Simulation summary

formula  space group  system  method  quadrupole coupling constant CQ(²⁷Al) [MHz]  ∫(ρ↑ − ρ↓) dV over the atom's Voronoi cell [electrons]
wurtzite AlN  P63mc  Mo on Al's site, charge +2, spin 1/2, about Cs symmetry, nucleus: Al with 4 N at 1.87 to 1.96 Å, 3.2 Å from the atom with the most spin, mean of 2 alike  PBEsol on HSE06 geometries  6.79  0.011